formula & space group & system & functional & remark & result \\
\hline
TlGaBi2 & P4/mmm & on the lattice of TlInBi2 & GGA-PBEsol & - & mean nearest-neighbor separation 3.386 Å; mean bond length between the Ga site and its 12 nearest neighbours 3.457 Å \\
CdPb5O6 & - & 2D sheet, +0.5% uniaxial strain in its plane, at right angles to a shortest lattice vector & HSE06@PBE & doubtful & electron affinity 2.11 eV \\
YIn2N3 & P-3m1 & - & PET-MAD-S 1.6 (machine-learned potential) & - & formation energy -0.65 eV/atom \\
LiSbO2 & P4mm & -0.8% uniaxial strain along [110] & LDA & - & strain energy E_s 0.443 meV per atom; uniaxial stress (tension positive) -1.467 GPa \\